| compound | case | theory | remark | smallest bonded Si–Ni distance [Å] | longest Si–Ni bond length [Å] | r(Si-Si) [Å] | Si–F bond length to the adsorbate [Å] |
|---|---|---|---|---|---|---|---|
| bare NiSi(010), in the setting Pnma, whose b is the shortest axis | surface Si atom (bonded to 4 Ni and Si, and to F of the adsorbate; 0.1 Å above the adsorbate-free surface's top heavy atom) beside reacted SiF4 (split into F3Si (on Si) and F (on Si)), coverage 0.89 per nm² | r2SCAN+rVV10 | the thin slab distorts; the surface is metastable, as it has a lower form; other products may be lower | 2.26 | 2.43 | 2.49 | 1.61 |